Calculated properties

the reaction Ru(CH2CHCHCH2)(PhEt)* → Ru(CH2CHCHCH)(PhEt)* + H* on Ru(10-15) precovered with 11.8 H per nm² (1.69 nm² cell, PhEt: ethylbenzene) was studied in r2SCAN+rVV10//rev-vdW-DF2 (remark: the same calculation in rev-vdW-DF2 missed its lab check on clean surfaces' barriers; the barrier may be too low, as DFT didn't follow the whole path), where its transition-state level on the energy profile, with the gas-phase reactant as zero equals -2.86 eV. Within r²SCAN, an O atom (bonded to 3 In and 1 Zn; 2.14 Å from the defect) at an O vacancy with one H 3.4 Å away (charge -1; as H on metal; the missing O was bonded to 3 In and 1 Zn; the metals nearest to the vacant site are Zn at 1.6 Å, In at 1.9 Å, In at 1.9 Å, In at 2.8 Å and In at 3.4 Å) in indium zinc oxide (amorphous, 1 In per 1 Zn) (remark: such values missed their lab check; a learned potential made the glass; it may ionize in a larger cell; metals trap two of the electrons, and in HSE06 such forms are almost never as stable as charge +1) is found to have a ¹⁷O C_Q of 3.46 MHz and an EFG asymmetry parameter η of 0.47. polar o-Hf0.5Zr0.5O2 with 3.12% of the cations replaced by Sr and 1.56% of the O sites left vacant as compensation ((001) film under -1% biaxial strain, one quasirandom Zr16Hf15SrO63 supercell, lowest of the unconstrained polarization-reversal paths found, 32 f.u. reversed) was studied in r²SCAN (remark: not checked against measurements), where its polarization reversal barrier equals 31.9 meV per formula unit. Y on Zr's site next to interstitial H in HfZrO4 (Pc) (polar orthorhombic phase, Hf and Zr in alternate (001) planes, charge -1, spin 1/2, about C1 symmetry, nucleus: Zr with 7 O at 2.11 to 2.28 Å and 1 H at 2.50 Å, with the most spin) was studied in r2SCAN on HSE06 geometries (remark: hardly checked against measurements for such a metal; this charge is never the stable one; the orbital term is left out, and may be large; the isotropic part lacks core polarization; in a test radical the isotropic part was over 25% off the all-electron value), where its axial hyperfine parameter b of ⁹¹Zr (defined by A∥ = a + 2b) equals -16.2 MHz. Within r2SCAN+rVV10 on rev-vdW-DF2 geometries, an ordered monolayer of the phosphonic acid C18H39O3P (R-PO(OH)2 → RPO3H* + H*, R = octadecyl, H* on a surface anion) on bare rutile TiO2(110) (remark: this kind of calculation missed its lab check; sensitive to the slab's thickness; at one density or more, not every molecule is bonded to the surface; at one density or more, protons moved, so the layer isn't quite the equation's product) is found to have a packing density with the lowest energy per molecule among 2.61, 3.49 and 5.23 of 2.61 molecules/nm². Within HSE06 on r2SCAN geometries, an O atom (bonded to 1 In, 1 Ga and 1 Zn; 3.76 Å from the defect) at interstitial H (charge +1; as a hydroxyl; nearest metals Ga at 2.4 Å, Ga at 2.6 Å, In at 2.8 Å, In at 3.1 Å and Zn at 3.3 Å) in low-density non-crystalline InGaZnO4 (mass density 5.24 g/cm³) (remark: such values missed their lab check; a learned potential made the glass; includes a lasting rearrangement of the glass) is found to have a ¹⁷O C_Q of 5.72 MHz. In on Hf's site next to Ta on Hf's site in monoclinic HfO2 (P21/c) (in its lowest form at each charge) was studied in HSE (remark: not checked against measurements), where its acceptor level (0/−) above E_v equals 4.78 eV, its pressure coefficient of the energy separation from the VBM up to the (0/-1) level equals 18 meV/GPa and its pressure coefficient of the energy separation from the (0/-1) level up to the CBM equals -17 meV/GPa. Within r2SCAN with HSE06 band edges, interstitial Ar in InAl3P4 (P-43m) (an ordered alloy) (remark: the carriers may be the host's own; a lower state may be missing) is found to have a zero-phonon energy for electron capture at a centre of charge +2 of 1.41 eV, a Franck–Condon relaxation energy on electron trapping by the +2 charge state of 0.91 eV, a mean phonon energy ħω for electron capture at q = +2 of 21 meV, a lower-bound estimate of the Huang–Rhys parameter S for electron trapping in charge state +2 of 42.7 and a classical barrier height E_b for radiationless electron capture at defect charge +2 of 0.07 eV. Within PBE0-D3(BJ) on r2SCAN+rVV10 geometries, the reaction P=O + HCl → P(Cl)-OH of one molecule with one P=O bond in amorphous Si28B6P4O75 (BPSG, 3 B : 2 P : 14 Si) (at one 1.45 Å P=O bond chosen for both a low-energy transition state and a low-energy product, with the attacked P bonded to 4 O and the double-bonded O bonded to 1 P) (remark: the glass is a bond-switching model) is found to have a calculated supercell bandgap at the Γ point prior to insertion of the molecule of 7.78 eV, a calculated E_g (supercell, Γ, pre-reaction complex) of 7.44 eV, a calculated E_g(Γ) at the transition state of 6.65 eV and a calculated product-state energy gap of the cell at the Gamma point of 7.11 eV. Within harmonic transition-state theory on RPBE//rev-vdW-DF2, the reaction Ir(C2H4)2(acac)* → Ir(CH3C(O)CC(CH3)O)(C2H4)2* + H* on Ir(111) precovered with 5.0 C2H5 per nm² (1.61 nm² cell, acac: acetylacetonate) (remark: the barrier may be far too high, as the top wasn't joined to the reactant; any barrier to entering the layer is left out; no saddle, as the path falls straight to the products; may be too fast, as any rise to the separated fragments isn't counted) is found to have a log10 of the reactive uptake coefficient at 300 °C, excluding site blocking by the layer of -61.0. Within r2SCAN+rVV10, the band of the bend of NH bonded to Hf and Si (one mode per cell) at the reacting site after the step N-H* + HfCl4 → N-HfCl3* + HCl on β-Si3N4(10-10) (NH2: 4.5 nm⁻², NH: 4.5 nm⁻²) (A_cell = 1.3 nm²) (remark: such values missed their lab check in r2SCAN+rVV10; the product may have lower forms) is found to have a harmonic normal-mode frequency of 1018 cm-1. A Ga atom (bonded to 4 O at 1.81 to 1.86 Å) in indium gallium oxide (amorphous, 1 In per 1 Ga) (defect-free, melt-quenched sample 6) was studied in LAK on r2SCAN geometries (remark: such values missed their lab check; a learned potential made the glass), where its quadrupole interaction constant C_Q of the ⁷¹Ga nucleus equals 15.2 MHz. The band of the torsion of OH bonded to Si (mixed with the bend of OH bonded to Hf; one mode per cell) at the reacting site after the step Hf-O-H* + Ti(OMe)4 → Hf-O-Ti(OMe)3* + MeOH (earlier: HfCl4 binds at O-H and loses Cl as HCl, then H2O replaces the grafted group's Cl with OH, releasing HCl (three times)) on α-cristobalite SiO2(101) with 4.9 single silanols per nm² (1.6 nm² cell) was studied in rev-vdW-DF2 (remark: such values missed their lab check in r2SCAN+rVV10; the product may have lower forms), where its harmonic normal-mode frequency equals 956 cm-1. charge-compensated Be-doped tetragonal Hf0.5Zr0.5O2 (P42/nmc) with Be on 3.12% of cation sites and vacancies on 1.56% of O sites (epitaxial constraint: polar phase (001), biaxial strain 0%, orientation of lowest energy for this phase, 1 SQS, Zr16Hf15BeO63) was studied in r2SCAN+rVV10 (remark: this method missed its lab check; the tetragonal cell is distorted, and is tetragonal only on average), where its film energy relative to the polar orthorhombic phase (Pca2_1) film equals 20.3 meV per formula unit. Within harmonic transition-state theory on rev-vdW-DF2, the reaction Co(CO)4* → Co(CO)3* + CO* on Al/Co-terminated CoAl(110) precovered with 2.2 CH3CH(CH2)CH3 per nm² (0.91 nm² cell) (remark: this method missed its lab check on clean surfaces' barriers; may be too fast, as any rise to the separated fragments isn't counted) is found to have a log10 of the reactive uptake coefficient at 300 °C, excluding site blocking by the layer of 0.0. the ligand-dissociation step Pt(cyclo[CCHCHCHCH])(CH3)3* ⟶ Pt(CH3)3* + cyclo[CCHCHCHCH]* at the Pt(111) surface was studied in rev-vdW-DF2 (remark: this method puts whole depositions too far uphill; an adsorbate's ring lies on the surface, and has nearly left its metal; a pose with a barely broken bond is lower), where its ΔE_rxn (species adsorbed separately) equals -0.04 eV. Within r²SCAN, Y migration by the vacancy mechanism in NbB2 (P6/mmm) (on Nb's site, paired with a vacancy of Nb) (remark: not checked against measurements; the ideal crystal is unstable in this method; activation energies built on it missed their lab check) is found to have an in-plane migration barrier, (001) plane of 5.99 eV, an E_m (3D), upper bound of 9.86 eV and a maximum saddle-point energy of the dopant-moving jumps, with the lowest dopant–vacancy pair as zero of 5.32 eV. gas-phase abstraction from RuH2(PF3)4 by atomic hydrogen to form RuH(PF3)4 and H2 was studied in r2SCAN-D4//ωB97X-D3(BJ) (remark: the same calculation in ωB97M-V missed its lab check on activation energies), where its 298 K activation enthalpy for the doublet channel measured from the separated-reactant asymptote equals -14.1 kJ/mol. An interstitial Fe atom in ordered Mg0.5Zn0.5Se (P-4m2) (chemically ordered alloy, elemental reservoirs (Δμ_i = 0 for all species)) was studied in rev-vdW-DF2 with HSE06 band edges (remark: a lower state may be missing; not checked against measurements), where its defect formation energy with E_F halfway between the VBM and CBM equals 2.32 eV and its most stable charge state with the Fermi level at midgap equals 1 e. Within binary-encounter-Bethe (BEB) theory on G0W0 levels//ωB97X-D3(BJ), gaseous SiMeCl3 (name: trichloro(methyl)silane) (remark: not checked against measurements) is found to have a total EI cross section (100 eV) of 15.1 Å², a total EI cross section (200 eV) of 11.6 Å², a total EI cross section (500 eV) of 6.63 Å² and a total EI cross section (1000 eV) of 3.97 Å². gaseous LaEt2(NH2) (name: amidodiethyllanthanum) was studied in ωB97M-V//ωB97X-D3(BJ), where its energy change of the cation on relaxation from the neutral geometry equals -0.99 eV. Zr–O bond cleavage in the zirconium silicate cluster model Zr(OH)3–OSi(OH)3 by HF with H3O⁺ in aqueous solution (1 M pre-complexed etchant, +3 explicit H2O, new metal-ligand bond forms first) was studied in ωB97M-V/SMD//B3LYP-D4 (remark: this method missed its lab check; the metal has fewer neighbors than in many solids, so may react far more easily than its film; the metal may hold too few waters; ωB97M-V's barriers on metals are below measured ones; forms with a further bridge, which can be much lower, were left out), where its Gibbs energy of activation at 25 °C taken as the largest increase from the reactants or any preceding minimum equals 56.2 kJ/mol and its log₁₀(k_TST/s⁻¹) per bond (25 °C, [preassociated etchant] = 1 M) equals 3.0. Within DFT-LDA, antipolar orthorhombic (Pbca) ZrO2 with Sc on 12.5% of the cation sites and W on 6.25% of the cation sites (stress-free, one quasi-random Zr26Sc4W2O64 cell) (remark: not checked against measurements) is found to have a calculated bandgap (counting any defect levels) of 2.32 eV. gaseous NbO(OH)(OiPr)2 (name: hydroxodiisopropoxooxoniobium) was studied in binary-encounter-Bethe (BEB) theory on Hartree-Fock orbitals with an ωB97M-V threshold (remark: not checked against measurements), where its total EI cross section (12 eV) equals 0.183 Å², its total EI cross section (15 eV) equals 1.47 Å², its total EI cross section (20 eV) equals 6.36 Å², its total EI cross section (30 eV) equals 14.4 Å², its total EI cross section (50 eV) equals 21.9 Å² and its total EI cross section (70 eV) equals 24.3 Å².